DFT results

Sc3Ni2RuGa3 [P-62m] by r²SCAN -> Fermi-level DOS projected onto Sc 3d orbitals (per eV per Sc atom) 0.61, Fermi-level DOS projected onto Ni 3d orbitals (per eV per Ni atom) 0.31, Fermi-level DOS projected onto Ru 4d orbitals (per eV per Ru atom) 0.70, Fermi-level DOS projected onto Ga 4s orbitals (per eV per Ga atom) 0.019, Fermi-level DOS projected onto Ga 4p orbitals (per eV per Ga atom) 0.53